We ran r²SCAN+rVV10 on Sc₅Sb₄Te in C2/m, no. 12 and found that its shear modulus μ is 44 GPa and its Young's modulus of elasticity is 110 GPa.

When Ag₂SO₃ in P2₁/c, no. 14 is calculated with r2SCAN meta-GGA, the shear modulus μ is 13 GPa and the Young's modulus of elasticity is 36 GPa.

We ran r2SCAN meta-GGA on BaRh₂Zn₃ in P6/mmm, no. 191 and found that its shear modulus μ is 36 GPa and its Young's modulus of elasticity is 95 GPa.

We ran r2SCAN meta-GGA on Y₂NiZnSi₂ in P6̄m2, no. 187 and found that its shear modulus μ is 62 GPa and its Young's modulus of elasticity is 154 GPa.

We ran r²SCAN+rVV10 on Hf₂V₃Co in R3̄m, no. 166 and found that its shear modulus μ is 70 GPa and its Young's modulus of elasticity is 185 GPa.

We ran r²SCAN+rVV10 on La₄Te₇ in P4̄b2, no. 117 and found that its shear modulus μ is 28 GPa and its Young's modulus of elasticity is 72 GPa.

When Sc₆CoRu₅ in Immm, no. 71 is calculated with r2SCAN meta-GGA, the shear modulus μ is 57 GPa and the Young's modulus of elasticity is 150 GPa.

When ordered Sr₀.₅Ca₀.₅Zn in Pmc2₁, no. 26 is calculated with r²SCAN+rVV10, the shear modulus μ is 13 GPa and the Young's modulus of elasticity is 34 GPa.